Crystal, Symmetry, System, Method, Atomic volume [Å³ per atom]
tetragonal Ti2ZrVGe2, "P-4m2, #115", -, GGA-PBEsol, 16.3
orthorhombic LaYGe2, "Amm2, #38", -, r²SCAN, 25.0
tetragonal LiZn2GaS4, "I-42m, #121", at 10 GPa, optB88-vdW, 18.0
orthorhombic Cd2HgMgTe4, "Pmm2, #25", -, r²SCAN, 34.9
Ta3Mo5, Im-3m, -, PET-OMat-S (machine-learned potential), 16.6
MoNbO4, P-421m, -, r²SCAN, 11.4
rhombohedral Pb3SnS4, "R-3m, #166", at 2 GPa, r²SCAN, 25.3
Zn4SSeTe2, Cm, -3% uniaxial strain along [010], Stillinger-Weber (force field), 24.7